Calculations on atomic H adsorbed on Si-terminated CoSi2(111) precovered with 16.1 Si per nm² (1.12 nm² cell) with rev-vdW-DF2 yield a shortest bond from adsorbate H to surface Si of 1.50 Å.
With rev-vdW-DF2, we obtain for NbH3Cp2 adsorbed on Si-terminated NbSi2(10-12) a shortest bond from adsorbate H to surface Si of 1.74 Å, a shortest bond from adsorbate H to surface Nb of 2.00 Å, a longest Nb-C bond length within the adsorbate of 2.41 Å, a longest C-C bond length within the adsorbate of 1.43 Å and a longest Nb-H bond length within the adsorbate of 1.90 Å.
Calculations on H* on Rh(111) with 9.9 pre-adsorbed Si* per nm² (1.01 nm² cell) with rev-vdW-DF2 yield a shortest bond from adsorbate H to surface Si of 1.50 Å.
With r2SCAN+rVV10, we obtain for atomic H adsorbed on bare NiSi(010), in the setting Pnma, whose b is the shortest axis (coverage 0.89 per nm²) (remark: the thin slab distorts; the surface is metastable, as it has a lower form) a shortest bond from adsorbate H to surface Si of 1.50 Å.
Calculations on atomic H adsorbed on Si(111), with one H on each top Si atom (coverage 0.87 per nm²) with r2SCAN+rVV10 (remark: at best metastable, as a reacted form is lower in r2SCAN+rVV10; a bond of the surface opens) yield a shortest bond from adsorbate H to surface Si of 1.50 Å.
Calculations on H* on Si-terminated tetragonal MoSi₂(112) with additional Si preadsorbed at a coverage of 12.1 nm⁻² (1.24 nm² cell) with rev-vdW-DF2 (remark: the surface itself rearranges; the layer rearranges into a lower form than its reference) yield a shortest bond from adsorbate H to surface Si of 1.50 Å.
With rev-vdW-DF2, we obtain for atomic H adsorbed on Mo(321) precovered with 16.2 Si per nm² (1.11 nm² cell) a shortest bond from adsorbate H to surface Si of 1.50 Å.
Calculations on atomic H adsorbate on the NiSi₂(111) surface with Si termination with rev-vdW-DF2 yield a shortest bond from adsorbate H to surface Si of 1.50 Å.
Calculations on atomic H adsorbed on Si-terminated C54-TiSi2(111) precovered with 4.4 CH3CH(CH3)O per nm² (1.36 nm² cell) with rev-vdW-DF2 (remark: the surface itself rearranges; the layer has a lower arrangement that the search missed; the search may have missed a lower arrangement of the layer) yield a shortest bond from adsorbate H to surface Si of 1.63 Å and a shortest bond from adsorbate H to surface Ti of 1.90 Å.